Within r²SCAN+rVV10, copper(II) phosphinate (Pbca, No. 61) is found to have a mean Cu Bader volume of 9.7 Å^3, a mean H Bader volume of 9.0 Å^3, a mean P Bader volume of 4.7 Å^3 and a mean O Bader volume of 14.5 Å^3.

TlPb5Cl11 (C2/m) was studied in r²SCAN+rVV10, where its mean Tl Bader volume equals 34.3 Å^3, its mean Pb Bader volume equals 23.6 Å^3 and its mean Cl Bader volume equals 30.5 Å^3.